Simulation summary

formula  space group  case  method  remark  result
rhodium interstitial in amorphous GeSe  -  q = +3, midgap Fermi level, mean over the most stable site in each supercell  HSE06 on r2SCAN geometries  not checked against measurements; a learned potential made the glass  insertion energy relative to an isolated Rh atom -4.86 eV
hafnium(IV) carbide  Fm-3m  chromium interstitial defect  RPBE on r2SCAN geometries  not checked against measurements  solution energy of Cr relative to bulk Cr 6.69 eV
molybdenum interstitial in amorphous Al2SiO5  -  q = +3, midgap Fermi level, mean over the most stable site in each supercell  DD-PBE0 on r2SCAN geometries  not checked against measurements; a learned potential made the glass  insertion energy relative to an isolated Mo atom -3.31 eV
Ni3Si  Pm-3m  interstitial Fe  PBEsol on r2SCAN geometries  not checked against measurements; it pushes an atom of Ni off its site  solution energy of Fe relative to bulk Fe 4.23 eV
V2AlC  P63/mmc  interstitial Ge  PBEsol on r2SCAN geometries  not checked against measurements  solution energy of Ge relative to bulk Ge 3.37 eV
niobium disilicide  P6_222  tantalum incorporated on the silicon sublattice  optB86b-vdW on r2SCAN geometries  not checked against measurements  solution energy of Ta relative to bulk Ta and bulk Si 1.96 eV
TiSi2  Cmcm  Cd on Si's site, the lowest of the inequivalent sites, rich limits set by the pure elements or spontaneous vacancies, ignoring other compounds  PBEsol on r2SCAN geometries  not checked against measurements  dissolution energy of Cd from bulk Cd (Ti-rich) 0.36 eV; dissolution energy of Cd from bulk Cd (Si-rich) 1.37 eV
interstitial Ag in 42% H a-SiC:H  -  q = +1, midgap Fermi level, mean over the most stable site in each supercell  DD-PBE0 on r2SCAN geometries  not checked against measurements; the glass is a bond-switching model  insertion energy relative to an isolated Ag atom -0.01 eV
Ta4N3  I4/mmm  carbon trapped by the nitrogen vacancy, most stable of the inequivalent N sites, C next to 6 Ta, N vacancy formation counted, references diamond and pure N  r2SCAN  not checked against measurements  solution energy without ZPE correction 0.86 eV
titanium interstitial in amorphous Si3N4  -  q = +2, midgap Fermi level, mean over the most stable site in each supercell  PBEsol on r2SCAN geometries  not checked against measurements; a learned potential made the glass; the guest binds to a flaw of the glass in some cells; charge or spin leaves the guest in some cells; this method may prefer other sites  solution energy relative to bulk Ti 0.20 eV; insertion energy relative to an isolated Ti atom -5.62 eV
Al3Ni2  P-3m1  fluorine trapped by the aluminum vacancy, F at V_Al, lowest-energy of the inequivalent Al sites, CN = 2 Al, one Ni shifted from its own sublattice to an Al site, E_f of V_Al included, μ_F from HF releasing H2, μ_Al from pure Al  RPBE on rescaled r2SCAN geometries  not checked against measurements  solution energy without ZPE correction 2.66 eV; E_sol incl. r2SCAN ZPE 2.60 eV
niobium(III) nitride  P-6m2  rhodium incorporated on the nitrogen sublattice  RPBE on r2SCAN geometries  not checked against measurements  Rh impurity formation energy, referenced to bulk Rh and N2 7.88 eV
Nb2N  P-31m  interstitial Sb  r2SCAN  not checked against measurements; a lower, disordered structure isn't counted; it pushes an atom of N off its site  solution energy of Sb relative to bulk Sb 7.94 eV
Ta5N6  P6_3/mcm  tin interstitial defect  r2SCAN  not checked against measurements; the ideal crystal is unstable in this method; it pushes an atom of Ta off its site  solution energy of Sn relative to bulk Sn 5.82 eV
dimolybdenum nitride  I4_1/amd  iron interstitial defect  PBEsol on r2SCAN geometries  not checked against measurements; the host's order may not be its lowest; the perfect host can distort, which makes this less sure  solution energy of Fe relative to bulk Fe 3.12 eV
an extra Zn atom in amorphous Cu50Zr50  -  relaxed from the largest voids, mean over sites  RPBE on r2SCAN geometries  not checked against measurements; a learned potential made the glass  solution energy relative to bulk Zn 0.03 eV
zirconium(IV) carbide  Fm-3m  iridium incorporated on the zirconium sublattice  r2SCAN  not checked against measurements  solution energy of Ir relative to bulk Ir and bulk Zr 4.67 eV
zirconium disilicide  Cmcm  molybdenum incorporated on the silicon sublattice, lowest-energy inequivalent site  optB86b-vdW on r2SCAN geometries  not checked against measurements  solution energy of Mo relative to bulk Mo and bulk Si 1.91 eV
Ta2AlC  P63/mmc  interstitial Ni  optB86b-vdW on r2SCAN geometries  not checked against measurements  solution energy of Ni relative to bulk Ni -0.03 eV
tantalum(III) nitride  P-62m  copper incorporated on the nitrogen sublattice, element-rich limits at μi = μi(pure element) or where a vacancy formation energy reaches zero, other compounds neglected  optB86b-vdW on r2SCAN geometries  not checked against measurements; may not be converged with the cell's size  dissolution energy of Cu from bulk Cu (Ta-rich) 4.60 eV; dissolution energy of Cu from bulk Cu (N-rich) 7.28 eV
Ni  Fm-3m  interstitial Br, ferromagnetic, most stable site, Br next to 6 Ni, host Ni displaced off the lattice sites, Br taken from HBr with release of H2  RPBE  not checked against measurements; the small cell strains the interstitial, raising its energy  solution energy without ZPE correction 6.71 eV; ZPE-corrected solution energy 6.73 eV
GeO2 in the amorphous state  -  one HF molecule, energetically preferred site in one glass model, centered 2.54 Å from the nearest atom of the unperturbed network, closest approach H–O at 1.59 Å  r2SCAN on r2SCAN+rVV10 geometries  not checked against measurements; a learned potential made the glass  incorporation energy relative to the isolated gas species (negative if bound) -0.47 eV
nickel monoaluminide  Pm-3m  chromium incorporated on the aluminum sublattice  optB86b-vdW on r2SCAN geometries  not checked against measurements  solution energy of Cr relative to bulk Cr and bulk Al 1.83 eV
titanium(IV) carbide  Fm-3m  chlorine trapped by the carbon vacancy, Cl coordination: 6 Ti + 12 C, incl. E_f of the C vacancy, μ_Cl from Cl2(g), μ_C from elemental C  PBEsol on rescaled r2SCAN geometries  not checked against measurements  solution energy without ZPE correction 0.35 eV; E_sol incl. r2SCAN ZPE 0.40 eV